DFT results

According to r2SCAN, a complex of Ge-site Al and O-site N in hexagonal germania (charge +1, C1 symmetry, atom: the defect's N, with 1 O, 1 Ge and 1 Al as neighbours) has an ω_E (stiffest axis, all other atoms clamped) of 918 cm^-1, an Einstein-oscillator wavenumber ν̃_E for one atom vibrating along its second-stiffest axis in an otherwise rigid lattice of 645 cm^-1 and an Einstein-oscillator wavenumber ν̃_E for one atom vibrating along its axis of smallest force constant in an otherwise rigid lattice of 365 cm^-1.